Computed values

rhodium silicide RhSi [P2_13, No. 198], B20 structure, shear strain on (001) in the [010] direction, with all other stresses relaxed / r²SCAN / d(Rh–Rh) (most elongated Rh–Rh bond, shear strain γ = 0%) 2.891 Å / d(Rh–Rh) (most elongated Rh–Rh bond, shear strain γ = 1.4%) 2.909 Å / d(Rh–Rh) (most elongated Rh–Rh bond, shear strain γ = 3.5%) 2.940 Å / d(Rh–Rh) (most elongated Rh–Rh bond, shear strain γ = 7%) 2.999 Å / d(Rh–Rh) (most elongated Rh–Rh bond, shear strain γ = 10.5%) 3.070 Å / d(Rh–Rh) (most elongated Rh–Rh bond, shear strain γ = 12.2%) 3.114 Å